## V2AlB6 [P6/mmm, No. 191]
PBEsol results
net spin moment: 0.00 μB per atom

## theta-Al2O3
r²SCAN+rVV10 results
net spin moment: 0.00 μB per atom

## SbTe5 [P2/m, No. 10]
rev-vdW-DF2 results
net spin moment: 0.00 μB per atom

## Be5Te3Se2 [I-4m2]
r²SCAN results
net spin moment: 0.00 μB per atom

## YPt7Sb2 [I4/mmm, No. 139]
r²SCAN results
net spin moment: 0.00 μB per atom

## Ta3SiN [Cmcm, No. 63]
r²SCAN results
net spin moment: 0.00 μB per atom

## KBaCoF6 [F-43m, No. 216]
r²SCAN+U results
net spin moment: 0.00 μB per atom

## HoTiTaO6 [P21/c]
r²SCANh results
remark: 4f moments left out
net spin moment: 0.00 μB per atom

## Ca5P8 [C2/m, No. 12]
r²SCAN results
net spin moment: 0.00 μB per atom

## Ga2SeS [Pnma, No. 62]
r²SCAN+rVV10 results
net spin moment: 0.00 μB per atom

## Li2CaSiS4 [I-42m, No. 121]
r²SCAN results
net spin moment: 0.00 μB per atom

## Au2InGe [Pmmn, No. 59]
r²SCAN results
net spin moment: 0.00 μB per atom

## CrP2O7 [P2_1, No. 4]
r²SCAN+U results
net spin moment: 0.20 μB per atom

## SrScIO6 [P-31c, No. 163]
r²SCAN results
net spin moment: 0.00 μB per atom

## Ce2Co3Ga5 [Ibam, No. 72]
r²SCAN results
remark: the magnetic order is undecided
net spin moment: 0.11 μB per atom

## pseudobrookite-type Ga2TiO5
r²SCAN results
net spin moment: 0.00 μB per atom